lithium lead chromium oxide LiPbCrO4 [Imma]; r2SCAN+U; net magnetic moment 0.00 μB/atom